Calculated properties

[r2SCAN+rVV10] TiN(001) on B-ended HfB2(0001) (aluminium diboride structure): interfacial work of separation = 2.82 J/m², work of adhesion (limited to the metal's work of cohesion) = 2.82 J/m², Young–Dupré contact angle = 54 °, equilibrium interface separation deq = 2.33 Å
[r2SCAN+rVV10] tetragonal PdHg(110)/CaCu5-type ThIr5(10-10) interface: interfacial work of separation = 2.83 J/m², shortest film–substrate distance = 2.61 Å, contact potential difference Φ(PdHg) − Φ(ThIr5) = 0.98 eV
[r2SCAN with HSE06 band edges] film of Ta5Si3 on AlSb(001) (remark: this method failed its lab check): n-type SBH = 0.92 eV, p-type SBH = 0.65 eV
[dielectric-dependent PBE0] amorphous Zr0.6Al0.4O1.1N0.47 on 4H-SiC (remark: a learned potential made the glass): calculated electronic band gap of the insulating layer = 4.070 eV
[r2SCAN+rVV10 with HSE06 band edges] orthorhombic PtSi(011)/trigonal SrMg2N2(10-11) Schottky contact (remark: this method failed a lab check: a barrier's change between two metals on one substrate): n-type SBH = 0.90 eV, p-type SBH = 2.05 eV
[a dielectric-dependent hybrid+SOC] Ba0.5Sr0.5HfO3/SrSnO3 on Ba0.5Sr0.5HfO3(001): Ev(Ba0.5Sr0.5HfO3) - Ev(SrSnO3) = 0.137 eV, calculated Eg(Ba0.5Sr0.5HfO3) = 6.000 eV, calculated Eg(SrSnO3) = 3.923 eV
[r2SCAN with HSE06 band edges] crystalline Ta on amorphous HfO2 with 7 O/nm² between them (remark: a learned potential made the glass; doubtful): p-type SBH = 4.128 eV
[a dielectric-dependent hybrid+SOC] interface of β-(In0.125Ga0.875)2O3 with β-Al0.75In0.25GaO3, (010) orientation, at the in-plane lattice constant of β-Al0.75In0.25GaO3 (remark: this method failed a lab check: barrier for holes): Ev(β-(In0.125Ga0.875)2O3) - Ev(β-Al0.75In0.25GaO3) = -0.030 eV
[DFT-r2SCAN] amorphous ZrO2/crystalline PtTa interface (remark: a learned potential made the glass; this method failed its lab check): effective gate work function φm,eff = 4.113 eV
[DFT-HSE06] Fe as an interstitial at the interface of β-Si3N4 on Si(111), 1.95×10¹⁴ per cm² (remark: another sort of site lies lower; energies inside the insulator are largely the cost of charging the slab; an idealized interface; this method failed its lab check): interstitial energy in the silicon interior with respect to the main interface site = 0.45 eV, energy difference, interfacial interstitial minus principal interface site = 0.00 eV, energy difference between the N-substitutional interface site and the main interface site (former minus latter) = -0.75 eV
[r2SCAN+rVV10] P63/mmc MoTe2(0001) on I41/amd YVO4(100): interfacial work of separation = 0.38 J/m², shortest film–substrate distance = 3.12 Å, interface dipole = -0.24 eV
[a dielectric-dependent hybrid+SOC] interface of LaGa0.5Sc0.5O3 with KNbO3, (001) orientation, at the in-plane lattice constant of SrSnO3: Ev(LaGa0.5Sc0.5O3) - Ev(KNbO3) = -0.191 eV, calculated Eg(LaGa0.5Sc0.5O3) = 6.402 eV, calculated Eg(KNbO3) = 2.796 eV